Calculated properties

La$_4$O (No. 221); HSE06; volume 28 Å³/atom
InAl2GaAs2Sb2 (Pm); PET-OMAD-S (machine-learned potential); volume 27 Å³/atom
Na$_2$AgAuTe$_2$ (No. 187); MACE-MPA-0 (machine-learned potential); volume 28 Å³/atom
Cd$_2$HgZnTe$_4$ (No. 38); Stillinger-Weber (force field); volume 32 Å³/atom